Computed values

bare TiN(100) slab, Co(CO)3(NO) adsorbed, 1.16 nm² supercell by transition-state theory on r2SCAN+rVV10 (remark: not checked against measurements; its electronic state is in doubt; the adsorbed molecule has a nearly broken bond) => Arrhenius desorption activation energy of the intact molecule at 250 °C 2.63 eV, log10 of the pre-exponential factor for molecular desorption in s⁻¹ at 250 °C 20.1, 150 °C rate constant for desorption as the intact molecule, as log10(k/s⁻¹) -11.2, 250 °C rate constant for desorption as the intact molecule, as log10(k/s⁻¹) -5.2, 350 °C rate constant for desorption as the intact molecule, as log10(k/s⁻¹) -1.1, 450 °C rate constant for desorption as the intact molecule, as log10(k/s⁻¹) 1.8
bare Ru(0001), reaction Ru(tmm)(CO)3 → Ru(tmm)(CO)2* + CO* (Ru(tmm)(CO)3 = tricarbonyl(trimethylenemethane)ruthenium) at a full inhibitor layer of p-toluidine (bound by toluidine → C7H8N* + ½ H2; 1.9 per nm²), 1.57 nm² cell, gas at 10 Pa by transition-state theory on optB88-vdW//r2SCAN+rVV10 (remark: not checked against measurements; from a constrained structure, not a true saddle; the inhibitors move aside, over an unknown barrier; the top may be a constrained point on the way into the layer; with estimated vibrations) => log10 k_fwd (k_fwd in s⁻¹, adsorbed reactant) at 250 °C 3.0
Si0.5Ge0.5(100) with Si-OH and Ge-H on every dimer, zigzagging between the two sides of the row, reaction O-H* + Hf(NMe2)4 → O-Hf(NMe2)3* + HNMe2 (Hf(NMe2)4 = tetrakis(dimethylamido)hafnium), 1.22 nm² surface unit cell, gas-phase pressure of 10 Pa by transition-state theory on ωB97M-V//r2SCAN+rVV10 (remark: r2SCAN+rVV10 missed its lab check on sticking probabilities; an upper limit; no saddle was found; one random arrangement of the alloy) => log10 of the reaction probability per surface collision at 250 °C 0.0
clean (110) surface of tungsten, reaction [C6H5O]* + HfCl4 → Cl* + [C6H5O]HfCl3* at a full inhibitor layer of phenol (bound by phenol → C6H5O* + ½ H2; 2.7 per nm²), 1.48 nm² supercell by r2SCAN+rVV10 (remark: not checked against measurements) => E(adsorbed products) − E(separated reactants) -1.52 eV
w-CoO(0001) with a bridging OH density of 5.7 × 10¹⁴ cm⁻² (Co native oxide model), reaction MoCl5 → MoCl4* + Cl* at a full inhibitor layer of butanethiol (bound by BuSH + OH* → C4H9S* + H2O; 5.7 per nm²), 1.40 nm² surface unit cell, gas-phase pressure of 10 Pa by transition-state theory on HSE06-D3(BJ)//r2SCAN+rVV10 (remark: not checked against measurements; a higher saddle may lie on the way; a surface atom is drawn up, over an unknown barrier; from a constrained structure, not a true saddle; its electronic state is in doubt; other bonds change too; the inhibitors move aside, over an unknown barrier; the top is only an upper limit; the top may be a constrained point on the way into the layer; with estimated vibrations) => log10 of the backward rate constant (s⁻¹) at 400 °C -4.6
amorphous HfO2 surface bearing 6.7 OH groups per nm², reaction O-H* + Hf(MeCp)2Me(OMe) → O-Hf(MeCp)2(OMe)* + CH4 (Hf(MeCp)2Me(OMe) = methoxo(methyl)bis(methylcyclopentadienyl)hafnium) at a full inhibitor layer of ethanol (bound by EtOH + OH* → C2H5O* + H2O; 5.9 per nm²), 1.19 nm² supercell by rev-vdW-DF2//r2SCAN+rVV10 (remark: not checked against measurements; a surface atom is drawn up, over an unknown barrier; one patch of a glass that a learned potential made) => E(adsorbed products) − E(separated reactants) -0.03 eV, reaction energy from the separated reactants to the separated products 0.17 eV
clean (111) surface of copper, reaction RuO4 → RuO4* (between the inhibitors) at a full inhibitor layer of thiophene (bound by thiophene → C4H3S* + ½ H2; 4.7 per nm²), 1.48 nm² supercell by rev-vdW-DF2//r2SCAN+rVV10 (remark: not checked against measurements; the adsorbed precursor is ionized, so this holds only at about one per cell; the inhibitors move aside, over an unknown barrier; the top may be a constrained point on the way into the layer) => reaction barrier from the adsorbed state 0.61 eV
amorphous SiO2 surface bearing 4.1 OH groups per nm², reaction [C6H5O]* + HfCl4 → Cl* + [C6H5O]HfCl3 at a full inhibitor layer of phenol (bound by phenol + OH* → C6H5O* + H2O; 4.1 per nm²), less one molecule per cell,, 1.45 nm² supercell by r2SCAN+rVV10 (remark: an unconfirmed saddle; one patch of a glass that a learned potential made; the slab has a lower form) => TS bond length of the reacting Hf–O pair 2.06 Å, TS bond length of the reacting Cl–Si pair 2.19 Å, TS bond length of the reacting Hf–Cl pair 2.66 Å, TS bond length of the reacting O–Si pair 2.13 Å
clean (110) surface of molybdenum, reaction [C5H4N]* + MoO2Cl2 → Cl* + [C5H4N]MoO2Cl* at a full inhibitor layer of pyridine (bound by pyridine → C5H4N* + ½ H2; 4.6 per nm²), 1.54 nm² surface unit cell, gas-phase pressure of 10 Pa by transition-state theory on optB88-vdW//r2SCAN+rVV10 (remark: not checked against measurements; from a constrained structure, not a true saddle; the adsorbed precursor is ionized, so this holds only at about one per cell; the product can fall back, so it assumes a further step that takes 1 s; with estimated vibrations) => log10(net TOF / s⁻¹) at 250 °C, without competing reactions -13.1, log10(net TOF / s⁻¹) at 400 °C, without competing reactions -13.4, log10(net TOF / s⁻¹) at 550 °C, without competing reactions -13.5
amorphous Al2O3 with 7.2 OH per nm², carrying the product of O-H* + MoCp2H2 → O-MoH2(C5H5)* + CpH, reaction MoH2(C5H5)* + H2 → MoH3* + CpH, 1.11 nm² surface unit cell, gas-phase pressure of 10 Pa by transition-state theory on optB88-vdW//r2SCAN+rVV10 (remark: not checked against measurements; a lower path may exist; a spin crossing wasn't calculated; one patch of a glass that a learned potential made; the product can fall back, so it assumes a further step that takes 1 s; the slab has a lower form) => log10(net TOF / s⁻¹) at 150 °C, without competing reactions -18.3, log10(net TOF / s⁻¹) at 250 °C, without competing reactions -16.8, log10(net TOF / s⁻¹) at 350 °C, without competing reactions -15.8, log10(net TOF / s⁻¹) at 450 °C, without competing reactions -13.9
β-Si3N4(0001) with Cl and NH coverages of 6.0 and 6.0 nm⁻², MoCl5 adsorbed, 1.50 nm² supercell by HSE06-D3(BJ)//r2SCAN+rVV10 (remark: not checked against measurements) => E_ads of the molecule (negative = bound) -0.52 eV
native-oxide model for ruthenium consisting of a disordered RuO2 layer on Ru(0001) with 3.8 OH per square nanometre, reaction Mo(NMe2)4 → C8H23MoN4* + H* (by C-H scission; Mo(NMe2)4 = tetrakis(dimethylamido)molybdenum), 1.57 nm² supercell by optB88-vdW//r2SCAN+rVV10 (remark: r2SCAN+rVV10 missed its lab check on barriers; its electronic state is in doubt; one patch of a glass that a learned potential made) => transition-state energy relative to the separated reactants -2.60 eV
clean (010) surface of orthorhombic NiSi (Pnma, b < a and b < c), tetrakis(dimethylamido)hafnium adsorbed on a full inhibitor layer of aniline (bound by aniline → C6H6N* + H*; 2.7 per nm²), 1.13 nm² supercell by transition-state theory on r2SCAN+rVV10 (remark: not checked against measurements; the slab has a lower form; with estimated vibrations) => Arrhenius desorption activation energy of the intact molecule at 250 °C 0.95 eV, log10 of the pre-exponential factor for molecular desorption in s⁻¹ at 250 °C 19.1, 150 °C rate constant for desorption as the intact molecule, as log10(k/s⁻¹) 7.8, 250 °C rate constant for desorption as the intact molecule, as log10(k/s⁻¹) 10.0, 350 °C rate constant for desorption as the intact molecule, as log10(k/s⁻¹) 11.4